DFT results

| Formula | System | Functional | Remark | Result |
|---|---|---|---|---|
| CO2 on Al/Cu-terminated θ-CuAl2(101) | - | optB88-vdW//rev-vdW-DF2 | the same calculation in rev-vdW-DF2 missed its lab check | adsorption energy E_ads (negative = bound) -0.82 eV; E_form (ref. H2O(g), CH4(g), H2(g)) 1.05 eV |
| atomic fluorine on the silicon-terminated (112) face of tetragonal WSi2 precovered with oxygen at 12.1 atoms/nm² | simulation cell of 1.24 nm² in the surface plane | rev-vdW-DF2 | this method missed its lab check on clean surfaces; the surface itself rearranges; the layer rearranges into a higher form than its reference, and a lower one may exist; may include a further rebuilding of the surface | adsorption energy E_ads (negative = bound) -5.58 eV; change in adsorption energy relative to the clean surface (positive = weaker binding) 0.08 eV |
| Rh(CH2CHCH2)3* on NH-precovered Rh(111), 3.8 NH nm⁻² | simulation cell of 1.57 nm² in the surface plane | RPBE//rev-vdW-DF2 | the same calculation in rev-vdW-DF2 missed its lab check on clean surfaces | adsorption energy E_ads (negative = bound) 1.21 eV |
| AlHI2 adsorbate on D0₂₃-type ZrAl3(110), Al termination | - | RPBE//rev-vdW-DF2 | the same calculation in rev-vdW-DF2 missed its lab check | adsorption energy E_ads (negative = bound) -1.77 eV; formation energy relative to Al(s), HI(g) and H2(g) -3.22 eV |
| cyclo[C(CO)CHCHCHCH]* on Pt(111) | - | optB88-vdW//rev-vdW-DF2 | the same calculation in rev-vdW-DF2 missed its lab check | adsorption energy E_ads (negative = bound) -3.01 eV; E_form (ref. H2O(g), CH4(g), H2(g)) 6.05 eV |
| SiH2(NEt2)2 adsorbed on hydroxylated bixbyite In2O3(111), with 3.4 bridging OH per nm² | undissociated, 0.56 molecules/nm² | RPBE-D3//r2SCAN+rVV10 | not checked against measurements; at best metastable, as a reacted form is lower in r2SCAN+rVV10; a bond of the surface opens | adsorption energy (negative if bound) -1.05 eV |
| O2* on CO-precovered Ru(0001), 5.9 CO nm⁻² | simulation cell of 1.02 nm² in the surface plane | r2SCAN+rVV10//rev-vdW-DF2 | the same calculation in rev-vdW-DF2 missed its lab check on clean surfaces; an adsorbed state may be short-lived | adsorption energy E_ads (negative = bound) -2.21 eV |
| OH on (2×2)-reconstructed GaAs(100) with one H per surface As dimer | undissociated, 0.78 molecules/nm² | RPBE-D3//r2SCAN+rVV10 | not checked against measurements; at best metastable, as a reacted form is lower in r2SCAN+rVV10; a bond of the surface opens | adsorption energy (negative if bound) -2.27 eV |
| WF6 adsorbed on GaN(0001), F-terminated at θ = 3/4 with respect to top Ga | undissociated, 0.95 molecules/nm² | ωB97M-V//r2SCAN+rVV10 | not checked against measurements; the slab has an unscreened polarization field; a bond of the surface opens | adsorption energy (negative if bound) -1.31 eV |
| Al(CH3CH(CH2)CH3)2Cl/Ni2Al3(10-11) (Al-terminated) | - | RPBE//rev-vdW-DF2 | the same calculation in rev-vdW-DF2 missed its lab check | adsorption energy E_ads (negative = bound) -0.48 eV; formation energy relative to Al(s), CH4(g), HCl(g) and H2(g) 4.76 eV |
| N atom adsorbed on bare InAs(110) | surface coverage 0.64 /nm² | ωB97M-V//r2SCAN+rVV10 | the same calculation in r2SCAN+rVV10 missed its lab check; a bond of the surface opens | adsorption energy (negative if bound) -2.65 eV; adsorption energy with respect to 1/2 N2(g) 2.36 eV |
| GeH4 on Ge(100)(2×1) with a single OH and a single H on each dimer, the OH groups aligned on one side of the row | undissociated, 0.78 molecules/nm² | HSE06-D3//r2SCAN+rVV10 | not checked against measurements | adsorption energy (negative if bound) -0.36 eV |
| Si2Cl6 on the unhydroxylated clean wz-ZnO(10-10) surface | undissociated, 0.75 molecules/nm² | HSE06-D3//r2SCAN+rVV10 | not checked against measurements; at best metastable, as a reacted form is lower in r2SCAN+rVV10 | adsorption energy (negative if bound) -2.50 eV |
| Co(acac)2 adsorbed on Co/Si-terminated CoSi(100) precovered with 20.5 Co per nm² | 1.56 nm² cell, acac: acetylacetonate | optB88-vdW//rev-vdW-DF2 | the same calculation in rev-vdW-DF2 missed its lab check on clean surfaces | adsorption energy E_ads (negative = bound) -3.82 eV; change in adsorption energy relative to the clean surface (positive = weaker binding) -0.79 eV |
| AlCl3 adsorbed on Al/Ir-terminated IrAl(110) precovered with 15.6 Ir per nm² | 1.02 nm² cell | rev-vdW-DF2 | this method missed its lab check on clean surfaces; an adsorbed state may be short-lived | adsorption energy E_ads (negative = bound) -2.22 eV; change in adsorption energy relative to the clean surface (positive = weaker binding) -0.14 eV |
| CH3OH on the Al/Ru-terminated (110) surface of RuAl | - | rev-vdW-DF2 | this method missed its lab check | adsorption energy E_ads (negative = bound) -0.70 eV; E_form (ref. CH4(g), H2O(g), H2(g)) 0.48 eV |
| CF2 on F/H-terminated AlN(10-10) (one F atop every surface Al, one H atop every surface N) | undissociated, 1.08 molecules/nm² | r2SCAN+rVV10 | not checked against measurements; at best metastable, as a reacted form is lower in r2SCAN+rVV10 | adsorption energy (negative if bound) -0.43 eV |
| CF2 on the fully Si–OH terminated Si(111) surface | undissociated, 0.87 molecules/nm² | RPBE-D3//r2SCAN+rVV10 | not checked against measurements; an idealized termination; at best metastable, as a reacted form is lower in r2SCAN+rVV10 | adsorption energy (negative if bound) -0.31 eV |
| MeOH adsorbed on α-cristobalite SiO2(101) with 4.9 OCH3 per nm² | undissociated, 0.61 molecules/nm² | ωB97M-V//r2SCAN+rVV10 | not checked against measurements; distant slab atoms move, so it may depend on the cell's size | adsorption energy (negative if bound) -0.49 eV |
| Si2H6 adsorbed on the Si-terminated NbSi2(10-12) surface pre-covered by 16.9 Nb nm⁻² | simulation cell of 1.53 nm² in the surface plane | RPBE//rev-vdW-DF2 | the same calculation in rev-vdW-DF2 missed its lab check on clean surfaces; the surface itself rearranges; the layer rearranges into a lower form than its reference; an adsorbed state may be short-lived; it may split as it lands; the layer has a lower arrangement that the search missed; the layer is metastable | adsorption energy E_ads (negative = bound) -2.04 eV |
| RhF6 on the Si-terminated RhSi(011) surface (MnP type, axes b < a < c) with a precoverage of 20.2 Rh per nm² | simulation cell of 1.58 nm² in the surface plane | optB88-vdW//rev-vdW-DF2 | the same calculation in rev-vdW-DF2 missed its lab check on clean surfaces; an adsorbed state may be short-lived | adsorption energy E_ads (negative = bound) -5.78 eV |
| CH3 at Ni-terminated Ni2Si(100) (δ phase, b < a < c axis convention) precovered by 13.4 Si per nm² | simulation cell of 1.05 nm² in the surface plane | optB88-vdW//rev-vdW-DF2 | the same calculation in rev-vdW-DF2 missed its lab check on clean surfaces; the surface itself rearranges | adsorption energy E_ads (negative = bound) -2.93 eV; change in adsorption energy relative to the clean surface (positive = weaker binding) -0.82 eV |
| SiH2Cl2 on β-Si3N4(0001) terminated by 6.0 Si-H plus 6.0 NH per nm² | undissociated, 0.67 molecules/nm² | rev-vdW-DF2//r2SCAN+rVV10 | not checked against measurements | adsorption energy (negative if bound) -0.37 eV |
| AsH3 adsorbed on hydroxylated β-Ga2O3(010), with 5.8 terminal OH and 5.8 bridging OH per nm² | coverage 0.73 per nm², intact | HSE06-D3//r2SCAN+rVV10 | not checked against measurements | adsorption energy (negative if bound) -0.48 eV |